DFT results

## PdRhZr4 [P4/mcc, no. 124]
r2SCAN results
hyperbolic window width: 0.00 eV
average interband contribution to Im(ε) in the 800–2500 nm range: 56

## Ti4Hf3As4 [Immm, no. 71]
r2SCAN results
ρλ along the worst axis: 25.5 ×10⁻¹⁶ Ω m²

## Ga2FeZr3Hf3 [P-62m, no. 189]
r2SCAN results
size of the spin moment per iron atom with spin-orbit interaction included: 1.34 μB

## SnInRbBr6 [P312, no. 149]
r2SCAN+rVV10 results
volume per atom: 37.3 Å^3/atom

## Ga2Co2LaB [P4/mmm, no. 123]
r2SCAN results
real part of the dielectric function at 633 nm: 5.6
imaginary dielectric function ε_2(633 nm): 17

## Al3Ga2SrBa2 [P63/mmc, no. 194]
r2SCAN results
volume-normalized absorption cross section of a small nanosphere in water (400–700 nm): 14 μm²/μm³
volume-normalized absorption cross section of a small nanosphere in water (700–1350 nm): 4.6 μm²/μm³

## MnHC2O3 [P21/c, no. 14]
r2SCAN results
separation of the two highest valence bands in the VBM spin channel: 0.02 eV

## K4Ti4OBr12 [C2/m]
HSE06 results
theoretical band gap: 1.95 eV

## ordered Sr0.5Ca0.5O [P4/mmm, no. 123]
r2SCAN shifted to the HSE06 gap results
long-wavelength index of refraction: 1.82
optical permittivity ε_opt: 3.32
refractive index at a wavelength of 589 nm: 1.85
long-wavelength Δn: 0.001
birefringence (λ = 589 nm): 0.001
V_d: 39

## tribarium silicate [I4/mcm, no. 140]
r2SCAN results
energy offset between the first and second valence bands: 0.00 eV

## In2AuLa6 [P-62m, no. 189]
r2SCAN results
In 5s electron count per atom (filled states): 1.2
centroid of the occupied In 5s PDOS (E_F = 0): -5.16 eV
In 5p electron count per atom (filled states): 2.1
centroid of the occupied In 5p PDOS (E_F = 0): -1.21 eV

## AcBrF2 [Cmcm, no. 63]
r2SCAN results
average Bader volume of Ac: 21.6 Å3
average Bader volume of Br: 37.7 Å3
average Bader volume of F: 14.3 Å3

## AlGa6Mg [P4/mmm, no. 123]
r2SCAN results
volume per atom: 19.0 Å^3/atom

## Zr2As2O12S [Cc, no. 9]
r2SCAN results
average partial charge on zirconium by Bader partitioning: 2.81 e
average partial charge on arsenic by Bader partitioning: 2.96 e
average partial charge on sulfur by Bader partitioning: 4.16 e
average partial charge on oxygen by Bader partitioning: -1.31 e

## perovskite-type VCdO3
r2SCAN+U results
average Bader volume of Cd: 13.1 Å3
average Bader volume of V: 6.8 Å3
average Bader volume of O: 11.1 Å3

## Ga16Co7Hf6 [Fm-3m, no. 225]
r2SCAN results
average partial charge on hafnium by Bader partitioning: 1.38 e
average partial charge on cobalt by Bader partitioning: -0.63 e
average partial charge on gallium by Bader partitioning: -0.24 e